{"formula": "ZrO2 with the monoclinic P21/c structure and 6.25% cationic substitution by Ce", "case": "εxx = εyy = -3% referred to the polar phase's (001) plane, this phase's own lowest-energy orientation, one SQS realization, Zr30Ce2O64", "xc": "r2SCAN+rVV10", "remark": "the monoclinic phase is strongly distorted", "mean Born effective charge of Ce [e]": 5.49, "mean Born effective charge of Zr [e]": 5.37, "mean Born effective charge of O [e]": -2.69}